According to r²SCAN+rVV10, NiV5 (Cmmm, orthorhombic) has an electronic DOS in a window of about ±0.2 eV centered on the Fermi energy of 1.073 states/eV per atom.
At the rev-vdW-DF2 level, CoGa2 (P4/mmm) (-2% biaxial strain in the (110) plane) shows an electronic DOS in a window of about ±0.2 eV centered on the Fermi energy of 0.543 states/eV per atom, a mean carrier speed at the Fermi energy of 5.292 10⁵ m/s, a total energy per atom referenced to zero strain of 8.725 meV per atom and a ⟨σ∥⟩ (tension positive) of -4.652 GPa.
At the DFT-r2SCAN level, CoScC2 (Amm2, orthorhombic) shows an electronic DOS in a window of about ±0.2 eV centered on the Fermi energy of 0.361 states/eV per atom, a mean carrier speed at the Fermi energy of 2.833 10⁵ m/s, a G_Hill of 103.7 GPa, a Young's modulus (Voigt–Reuss–Hill average) of 263.9 GPa, a νH of 0.273 and an aggregate compressional wave velocity VP of 8.092 km s⁻¹.
At the mBEEF level, C54 TiSi2 (Fddd) shows an electronic DOS in a window of about ±0.2 eV centered on the Fermi energy of 0.348 states/eV per atom.
According to HSE12s, Ga2ZnCu3 (P4/mmm, tetragonal) has an electronic DOS in a window of about ±0.2 eV centered on the Fermi energy of 0.194 states/eV per atom.
According to r²SCAN+D3(BJ), CdZn2Ti3 (Cmmm, orthorhombic) has an electronic DOS in a window of about ±0.2 eV centered on the Fermi energy of 0.514 states/eV per atom, a spin polarization around the Fermi energy of 15.36 % and a maximum spin magnetic moment on a single atom of 0.867 μ_B.
According to rev-vdW-DF2, CdRu2Sc3 (P4/mmm, tetragonal) (remark: doubtful) has an electronic DOS in a window of about ±0.2 eV centered on the Fermi energy of 0.665 states/eV per atom.
According to optB88-vdW, Cu7Te (Fm-3m) (on the lattice of Pd7Te) has an electronic DOS in a window of about ±0.2 eV centered on the Fermi energy of 0.366 states/eV per atom.
At the r²SCAN+SOC level, AgTi (Pmma, orthorhombic) shows an electronic DOS in a window of about ±0.2 eV centered on the Fermi energy of 0.735 states/eV per atom, a maximum spin magnetic moment on a single atom of 0.998 μ_B and a largest magnitude of the atomic orbital moment μL of 0.011 μ_B.
According to SOGGA, W2RuPt (P4/mmm) (remark: doubtful) has an electronic DOS in a window of about ±0.2 eV centered on the Fermi energy of 0.468 states/eV per atom.
At the AM05 level, pentacopper silicide (R32, rhombohedral) shows an electronic DOS in a window of about ±0.2 eV centered on the Fermi energy of 0.285 states/eV per atom.
At the vdW-DF3-opt1 level, TaVMn (Imma) shows an electronic DOS in a window of about ±0.2 eV centered on the Fermi energy of 1.052 states/eV per atom.
According to BEEF-vdW, Pt3Te5Se (R3) (remark: doubtful) has an electronic DOS in a window of about ±0.2 eV centered on the Fermi energy of 0.437 states/eV per atom.
At the DFT-r2SCAN level, SnGa2AgSr (Imm2, orthorhombic) shows an electronic DOS in a window of about ±0.2 eV centered on the Fermi energy of 0.296 states/eV per atom, a direction-averaged ωp of 5.086 eV and a directionally averaged resistivity–mean free path product of 18.31 10⁻¹⁶ Ω m².
According to DFT (LDA), GaNb5 (P2/m, monoclinic) (uniaxially strained by -0.75% along [100]) has an electronic DOS in a window of about ±0.2 eV centered on the Fermi energy of 0.889 states/eV per atom.
At the TPSS level, titanium diantimonide (P4/nmm, tetragonal) shows an electronic DOS in a window of about ±0.2 eV centered on the Fermi energy of 0.530 states/eV per atom.
According to DFT-r2SCAN, Sn2RuIrCa (I-4m2, tetragonal) has an electronic DOS in a window of about ±0.2 eV centered on the Fermi energy of 0.513 states/eV per atom.
At the DFT (LDA) level, CuW (P4/mmm, tetragonal) (constrained to the WIr lattice) shows an electronic DOS in a window of about ±0.2 eV centered on the Fermi energy of 0.792 states/eV per atom, a mean carrier speed at the Fermi energy of 4.613 10⁵ m/s, a direction-averaged ωp of 6.521 eV, an ab-plane unscreened plasma frequency of 7.199 eV, a bare c-axis plasma frequency ωp,c of 4.892 eV and a directionally averaged resistivity–mean free path product of 7.260 10⁻¹⁶ Ω m².
According to optB86b-vdW, Re2MoS4Se2 (P-6m2) has an electronic DOS in a window of about ±0.2 eV centered on the Fermi energy of 0.622 states/eV per atom and a maximum spin magnetic moment on a single atom of 0.000 μ_B.
According to DFT-HSE06, In5Sn (C2/m) has an electronic DOS in a window of about ±0.2 eV centered on the Fermi energy of 0.394 states/eV per atom.
At the DFT-r2SCAN level, ReSrGe (P4/nmm, tetragonal) shows an electronic DOS in a window of about ±0.2 eV centered on the Fermi energy of 0.899 states/eV per atom.
According to DFT-PBEsol, Ta3Nb4 (I4/mmm) (+1.5% biaxial strain in the (110) plane) has an electronic DOS in a window of about ±0.2 eV centered on the Fermi energy of 1.479 states/eV per atom, a total energy per atom referenced to zero strain of 3.545 meV per atom and a ⟨σ∥⟩ (tension positive) of 2.465 GPa.
According to MS1, NiCuSb (F-43m, cubic) has an electronic DOS in a window of about ±0.2 eV centered on the Fermi energy of 0.467 states/eV per atom and a mean carrier speed at the Fermi energy of 8.529 10⁵ m/s.
According to DFT-r2SCAN, ordered Sn0.5Si0.5P (I-42d, tetragonal) has an electronic DOS in a window of about ±0.2 eV centered on the Fermi energy of 0.116 states/eV per atom.
According to MVS, HgSnSbBi (R3m) has an electronic DOS in a window of about ±0.2 eV centered on the Fermi energy of 0.240 states/eV per atom and a mean carrier speed at the Fermi energy of 4.860 10⁵ m/s.
At the DFT-HSE06 level, Rh2SrB2N (I4/mmm, tetragonal) (P = 10 GPa) shows an electronic DOS in a window of about ±0.2 eV centered on the Fermi energy of 0.132 states/eV per atom.
According to HSE03+SOC, La2BCl (R-3m, rhombohedral) has an electronic DOS in a window of about ±0.2 eV centered on the Fermi energy of 0.696 states/eV per atom and a mean carrier speed at the Fermi energy of 1.488 10⁵ m/s.
According to DFT-HSE06, InLaY2O (P4/mmm, tetragonal) (constrained to the Y2ScInO lattice) has an electronic DOS in a window of about ±0.2 eV centered on the Fermi energy of 0.397 states/eV per atom.
According to DFT-PBEsol, W3As4 (I4/mmm) has an electronic DOS in a window of about ±0.2 eV centered on the Fermi energy of 0.556 states/eV per atom.
According to vdW-DF-cx, AlCu8 (I4/mmm, tetragonal) has an electronic DOS in a window of about ±0.2 eV centered on the Fermi energy of 0.302 states/eV per atom.
According to DFT-HSE06, L12 Rh3Nb ((111) in-plane biaxial strain of -3%) has an electronic DOS in a window of about ±0.2 eV centered on the Fermi energy of 0.349 states/eV per atom, a mean carrier speed at the Fermi energy of 7.193 10⁵ m/s, a total energy per atom referenced to zero strain of 57.24 meV per atom and a ⟨σ∥⟩ (tension positive) of -22.88 GPa.
According to vdW-DF2, Pt2ZrSr (P4/mmm, tetragonal) has an electronic DOS in a window of about ±0.2 eV centered on the Fermi energy of 0.617 states/eV per atom and a mean carrier speed at the Fermi energy of 4.142 10⁵ m/s.